Computed values

We ran hybrid DFT (HSE06) on trigonal Bi1 In2 Ni1 Pd1 (space group P3m1, #156) and found that its density of states within about 0.2 eV of the Fermi level is 0.372 states/eV per atom.

When a (100)-oriented film of Mn1 N1 Si1 Y1 (about 7 Å thick (on the ordered crystal's own axes), with Co for the outermost Mn) is calculated with DFT-LDA, the density of states within about 0.2 eV of the Fermi level is 0.395 states/eV per atom, the spin polarisation near the Fermi level is -2.05 % and the largest spin moment on one atom is 1.972 μB.

We ran TM on tetragonal Ge1 La1 O1 Rh1 (space group P4/nmm, #129) and found that its density of states within about 0.2 eV of the Fermi level is 0.275 states/eV per atom.

We ran r²SCAN+D3(BJ)-ATM+SOC on monoclinic N5 Nb2 Zr3 (space group C2/m, #12) and found that its density of states within about 0.2 eV of the Fermi level is 0.305 states/eV per atom.